Calculated properties

1. chlorine-passivated Si₀.₅Ge₀.₅(100)-2×1 surface (one Cl on each dimer atom), C atom (in C5H5; bonded to 2 H and 2 C) of reacted MgCp2 (turned into C10H10ClMg (with Cl from the slab, on Cl and Si)), θ = 0.82 nm⁻²: r²SCAN ΔSCF on r²SCAN+rVV10 geometries (remark: its lab check passed, but had no case like this; one random arrangement of the alloy; other products may be lower) C 1s binding energy (referenced to the vacuum level of the adsorbate-free surface, calibrated to one measured line) 290.28 eV
2. (101)-oriented α-cristobalite SiO₂ with a single-silanol surface concentration of 4.9 × 10¹⁴ cm⁻², C atom (in C4H10BO2; bonded to 2 H, O and C; one of 2 alike) of the adsorbed product of the step O-H* + B(OEt)3 → O-B(OEt)2* + EtOH, θ = 0.61 nm⁻²: r²SCAN ΔSCF on r²SCAN+rVV10 geometries (remark: its lab check passed, but had no case like this; the product may have lower forms) C 1s binding energy (referenced to the vacuum level of the adsorbate-free surface, calibrated to one measured line) 291.92 eV
3. bare Cu₂O (111) substrate, C atom (in C13H17HfO; bonded to 3 C and Hf; one of 2 alike) of reacted Hf(MeCp)2Me(OMe) (split into C13H17HfO (on O) and CH3 (on Cu)), θ = 0.81 nm⁻²: PBEsol ΔSCF on r²SCAN+rVV10 geometries (remark: its lab check passed, but had no case like this; another termination may be more stable; the surface is metastable, as it has a lower form; includes a rearrangement of the slab; other products may be lower; less sure, as electrons probably drifted into a level that the hole pulls down) C 1s binding energy (referenced to the vacuum level of the adsorbate-free surface, calibrated to one measured line) 290.12 eV
4. bare monoclinic HfO2(-111), C atom (in C4H12NSi; bonded to 2 H, N and C; one of 2 alike) of the adsorbed product of the step SiH2(NEt2)2 → SiH2(NEt2)* + NEt2*, coverage 0.76 per nm²: HSE06 ΔSCF on r²SCAN+rVV10 geometries (remark: its lab check passed, but had no case like this; the product may have lower forms) C 1s binding energy (referenced to the vacuum level of the adsorbate-free surface, calibrated to one measured line) 291.28 eV
5. clean β-Si₃N₄(0001) surface, C atom (bonded to H and 2 C) of intact adsorbed Pt(MeCp)Me3, θ = 0.67 nm⁻²: PBEsol ΔSCF on r²SCAN+rVV10 geometries (remark: its lab check passed, but had no case like this; the surface is metastable, as it has a lower form; partly dissociated, with a bond stretched by over 18%; at best metastable, as a reacted form is lower) C 1s binding energy (referenced to the vacuum level of the adsorbate-free surface, calibrated to one measured line) 290.06 eV
6. fluorinated wurtzite ZnO(10-10), with 11.9 F per nm², C atom (bonded to 3 F and C; one of 2 alike) of intact adsorbed hexafluoroacetylacetone (enol), coverage 0.75 per nm²: r²SCAN ΔSCF on r²SCAN+rVV10 geometries (remark: its lab check passed, but had no case like this; the surface is metastable, as it has a lower form; at best metastable, as a reacted form is lower; a bond of the surface opens) C 1s binding energy (referenced to the vacuum level of the adsorbate-free surface, calibrated to one measured line) 298.99 eV
7. ZrO₂(-111) (monoclinic, hydroxylated, bridging OH at 4.5 nm⁻²), C atom (bonded to 3 H and N; one of 3 alike) of intact adsorbed NMe3, θ = 0.75 nm⁻²: HSE06 ΔSCF on r²SCAN+rVV10 geometries (remark: its lab check passed, but had no case like this) C 1s binding energy (referenced to the vacuum level of the adsorbate-free surface, calibrated to one measured line) 290.31 eV
8. O-precovered Ru(0001) (0.25 ML, hcp sites, 2×2), C atom (bonded to 2 H, C and Si) of intact adsorbed (3-aminopropyl)triethoxysilane, θ = 0.57 nm⁻²: r²SCAN ΔSCF on r²SCAN+rVV10 geometries (remark: its lab check passed, but had no case like this) C 1s core-level binding energy (CLBE, Fermi-level reference, aligned to one measured peak) 284.80 eV
9. silicon (100) surface in the 2×1 reconstruction with one fluorine atom bonded to each dimer atom, C atom (in C4H10Al; bonded to 3 H and C; one of 2 alike) of reacted AlEt3 (split into C4H10AlF (with F from the slab, on F) and C2H5 (on Si)), θ = 0.85 nm⁻²: HSE06 ΔSCF on r²SCAN+rVV10 geometries (remark: its lab check passed, but had no case like this; other products may be lower) C 1s binding energy (referenced to the vacuum level of the adsorbate-free surface, calibrated to one measured line) 290.11 eV
10. bare Ti(0001), C atom (in C4H10NSi; bonded to 2 H and Si, and to 2 Ti of the surface) of reacted SiMe2(NMe2)2 (split into C4H10NSi (on Ti), 2 × H (on Ti) and C2H6N (on Ti)), coverage 0.84 per nm²: r²SCAN ΔSCF on r²SCAN+rVV10 geometries (remark: its lab check passed, but had no case like this; other products may be lower) C 1s core-level binding energy (CLBE, Fermi-level reference, aligned to one measured peak) 283.65 eV
11. AlN (0001) face with adsorbed fluorine (F/top-layer Al atomic ratio = 0.75), C atom (bonded to 3 H and Ga, and to Al of the surface; C-Ga 2.00 Å, C-surface Al 2.13 Å) of intact adsorbed GaMe3, θ = 1.00 nm⁻²: PBEsol ΔSCF on r²SCAN+rVV10 geometries (remark: its lab check passed, but had no case like this; the slab has an unscreened polarization field; the slab's own field lowers the top's lines by roughly 0.55 eV against the substrate's; at best metastable, as a reacted form is lower; a bond of the surface opens) C 1s binding energy (referenced to the vacuum level of the adsorbate-free surface, calibrated to one measured line) 290.30 eV
12. hydroxyl-terminated α-Al₂O₃(0001) at a bridging OH coverage of 15.3 nm⁻², C atom (in a molecule with no bond to the surface; bonded to H, 2 C and Ru; one of 10 alike) of intact adsorbed RuCp2, θ = 0.73 nm⁻²: HSE06 ΔSCF on r²SCAN+rVV10 geometries (remark: its lab check passed, but had no case like this) C 1s binding energy (referenced to the vacuum level of the adsorbate-free surface, calibrated to one measured line) 289.29 eV
13. pristine Cu(111), C atom (bonded to 3 H and C; one of 6 alike) of intact adsorbed 2,2,6,6-tetramethyl-3,5-heptanedione (enol), θ = 0.67 nm⁻²: PBEsol ΔSCF on r²SCAN+rVV10 geometries (remark: its lab check passed, but had no case like this) C 1s core-level binding energy (CLBE, Fermi-level reference, aligned to one measured peak) 284.59 eV
14. Mo(110), with half a layer of O in threefold hollows (2×1), C atom (bonded to 3 H and C; C-C 1.51 Å) of intact adsorbed Hf(NEtMe)4, coverage 0.55 per nm²: PBEsol ΔSCF on r²SCAN+rVV10 geometries (remark: its lab check passed, but had no case like this; at best metastable, as a reacted form is lower) C 1s core-level binding energy (CLBE, Fermi-level reference, aligned to one measured peak) 284.15 eV
15. pristine Rh(111), C atom (in C4CrO4; bonded to O and Cr, and to 2 Rh of the surface) of reacted Cr(CO)6 (split into C4CrO4 (on Rh) and 2 × CO (on Rh)), θ = 1.01 nm⁻²: PBEsol ΔSCF on r²SCAN+rVV10 geometries (remark: its lab check passed, but had no case like this; other products may be lower) C 1s core-level binding energy (CLBE, Fermi-level reference, aligned to one measured peak) 285.31 eV
16. pristine W(110), C atom (in C2H6Ga; bonded to 3 H and Ga, and to W of the surface) of the adsorbed product of the step GaMe3 → GaMe2* + Me*, θ = 0.88 nm⁻²: RPBE ΔSCF on r²SCAN+rVV10 geometries (remark: its lab check passed, but had no case like this; the product may have lower forms) C 1s core-level binding energy (CLBE, Fermi-level reference, aligned to one measured peak) 283.46 eV